Within PBEsol, a sheet of ScSbSeTe2 is found to have a calculated bandgap energy of 1.11 eV.

Within GW (G0W0@PBE), calcite-type ScBO3 (R-3c) is found to have a calculated bandgap energy of 6.93 eV.

Within HSE06@PBE, SnSi5C6 (P3m1) is found to have a calculated bandgap energy of 1.79 eV.

rhombohedral AlBAsSb (R3m) was studied in SCAN, where its calculated bandgap energy equals 0.00 eV.

trigonal InCaLiF6 (P-31c) was studied in HSE06@PBE, where its calculated bandgap energy equals 7.66 eV.

trigonal Cd3SSeTe (P3m1) (+3% biaxial strain in (0001), no Poisson relaxation) was studied in PBEsol, where its calculated bandgap energy equals 0.00 eV.

Within PBEsol, KLaZr2O6 (Pmm2) is found to have a calculated bandgap energy of 3.22 eV.

Within r2SCAN, tetragonal PZT 50/50 (Pb2ZrTiO6) (P4/mmm) is found to have a calculated bandgap energy of 2.00 eV.

Within PBE, BaSrYTaO6 (F-43m) is found to have a calculated bandgap energy of 3.42 eV.

Within PBE, orthorhombic Al5GaP6 (Pmm2) (constrained to the GaAl5As6 lattice) is found to have a calculated bandgap energy of 1.77 eV.

Within PBEsol+D3, trigonal HgCdSSe (P3m1) (uniaxially strained by +1.6% along [0001]) is found to have a calculated bandgap energy of 0.17 eV.

Within r2SCAN, tetragonal neodymium cuprate (Nd2CuO4) (I4/mmm) is found to have a calculated bandgap energy of 0.00 eV.

orthorhombic VCoSe4 (Cmmm) (at 7.5 GPa) was studied in BLYP, where its calculated bandgap energy equals 0.00 eV.

Within HSE06@PBE, orthorhombic NbTaSrLi2O7 (Cmmm) is found to have a calculated bandgap energy of 3.77 eV.

trigonal Ga3PAs2 (P3m1) (+0.75% [0001]/[1-100] shear strain) was studied in RPBE, where its calculated bandgap energy equals 0.68 eV.

Within HSE06, NaSr2SiI (P4mm) (+4.5% shear strain between [100] and [001]) is found to have a calculated bandgap energy of 0.28 eV.

hexagonal Zr5HfN6 (P-6m2) (+1.5% [0001]/[1-100] shear strain) was studied in PBE, where its calculated bandgap energy equals 0.00 eV.

hexagonal CuSrN (P63/mmc) was studied in vdW-DF2, where its calculated bandgap energy equals 0.00 eV.

In experiments on CaF2 (Fm-3m), the band gap is 12.0 eV (fluorite). CaF2 (Fm-3m) was studied in LDA, where its calculated bandgap energy equals 7.38 eV.

In the lab, AgBr (NaCl structure, Fm-3m) shows a band gap of 2.68 eV (indirect, at low temperature). Within HSEsol, wurtzite silver(I) bromide (P63mc) is found to have a calculated bandgap energy of 2.24 eV.

W3MoSe8 (Pmm2) (-0.8% uniaxial strain along [100]) was studied in rev-vdW-DF2, where its calculated bandgap energy equals 0.90 eV.

orthorhombic AlAg (Cmmm) (at 2.5 GPa) was studied in r2SCAN, where its calculated bandgap energy equals 0.00 eV.

Within GW (G0W0@PBE), orthorhombic MgAgHBr2 (Pmmm) is found to have a calculated bandgap energy of 3.59 eV.

monoclinic ZrHfCo4Si4 (C2/m) (-1% (100) biaxial strain) was studied in optB88-vdW, where its calculated bandgap energy equals 0.00 eV.

Within HSE06, orthorhombic GeSiO4 (C2221) is found to have a calculated bandgap energy of 5.96 eV.

Within PBEsol, trigonal AlCrTiC (P3m1) (at 2 GPa) is found to have a calculated bandgap energy of 0.00 eV.

Mg4Se3Te (P3m1) was studied in PBE, where its calculated bandgap energy equals 1.72 eV.

SrMgS2 (R-3m) (+2% uniaxial strain along [11-20]) was studied in LAK, where its calculated bandgap energy equals 3.36 eV.

Within r2SCAN, monoclinic NiPd2PtSi4 (Pm) (+3.38% [001]/[010] shear strain) is found to have a calculated bandgap energy of 0.00 eV.

hexagonal HfSiC2 (P63mc) was studied in r2SCAN, where its calculated bandgap energy equals 1.29 eV.

monoclinic Ga6P2As3Sb (Cm) (+4.5% [100]/[010] shear strain) was studied in r2SCAN, where its calculated bandgap energy equals 0.50 eV.

A sheet of Pt3TeS2Se3 (biaxially strained in plane by -1%) was studied in PBE0@PBE, where its calculated bandgap energy equals 2.49 eV.